Si(110), with one H on each top Si atom, then modified (added H: 4.8 per nm²), recoil ejection of SiH3 from the surface, kick along the outward normal to the group SiH3 as a whole, which has 1 Si-Si bond to the surface and whose Si lies 0.97 Å below the highest atom, 1.25 nm² cell at 0 K, one trajectory after a recoil of 4.104 eV by r2SCAN molecular dynamics -> ΔE_pot at 11.73 fs 0.68 eV, ΔE_pot at 21.92 fs 1.37 eV, ΔE_pot at 37.24 fs 2.16 eV, ΔE_pot at 55.31 fs 2.89 eV, ΔE_pot at 79.51 fs 3.33 eV